Calculated properties

Calculations on O6 Rh1 Sb1 Ti1 in P4$_{2}$nm with r²SCAN+U, at 300 K with vibrations yield an atomic volume at room temperature with phonon contributions (r2SCAN+U) of 11.03 Å3/atom. With r²SCAN+U, at 300 K with vibrations, we obtain for Mg3 O4 V1 in P2/c an atomic volume at room temperature with phonon contributions (r2SCAN+U) of 9.64 Å3/atom. Calculations on Mo2 O7 Tm2 in P1 with r²SCAN+U, at 300 K with vibrations yield an atomic volume at room temperature with phonon contributions (r2SCAN+U) of 12.28 Å3/atom. Calculations on Mg15CoO16 in R-3m with r²SCAN+U, at 300 K with vibrations yield an atomic volume at room temperature with phonon contributions (r2SCAN+U) of 9.47 Å3/atom.